DFT-r2SCAN run on substitutional In on an Hf site near the amorphous HfO2/amorphous In3GaZn2O8 interface, 1.2 Å from interface 2 in a-HfO2, coordinated by 6 O (remark: one site in one model; involves a charge at which the stack's own anions bond to each other; the same calculation in HSE06 missed its lab check) finished: +1/-1 trap level above the valence band edge of amorphous In3GaZn2O8 = 0.33 eV
DFT-r2SCAN run on an O vacancy with added S near the interface of amorphous Al2O3 on amorphous In3GaZn2O8, 0.4 Å into the amorphous Al2O3 from interface 1 (remark: one site in one model; the glass itself may hold the carrier; the passivant doesn't stay bonded at the defect; its depth differs with its charge; the same calculation in HSE06 missed its lab check) finished: +6/+4 trap level above the valence band edge of amorphous In3GaZn2O8 = 0.19 eV, +4/+2 trap level above the valence band edge of amorphous In3GaZn2O8 = 0.73 eV, +4/0 trap level above the valence band edge of amorphous In3GaZn2O8 = 0.80 eV